DFT results

Ga dangling bond (backed by two As and one O) with Ge in place of the Ga near the interface of Al2O3 on cation-terminated In0.5Ga0.5As(001), 0.4 Å from interface 1 into the In0.5Ga0.5As, whose upper (001) face is cation-terminated and abuts Al2O3 by DFT (r2SCAN) (remark: one site in one model; shallow levels aren't counted) → stable charge across the gap of In0.5Ga0.5As 0.00 e